Simulation summary

GGA-PBEsol gives Na6Tl3SbAs2O12 (I222, orthorhombic) (remark: doubtful) a harmonic average of the effective mass of holes over crystal directions of 1.463 m₀.